Computed values

We ran r2SCAN meta-GGA on Pr2Co2Al (Immm) and found that its Curie temperature without 4f moments is 314 K.